Calculated properties

compound; space group; theory; result
La2Mn2Ni15; R-3m, No. 166; r2SCAN; "calculated density 8.47 g/cm3; E_compound − E_competing phases 45 meV/atom; E_coh 4.61 eV/atom; total density of states (TDOS) at E_F 0.77 per eV per atom"
KBa2PCl2; P6_3mc, No. 186; HSE06; "computed smallest direct band-gap energy E_g,dir 2.13 eV; computed band gap in the presence of spin-orbit coupling 2.12 eV"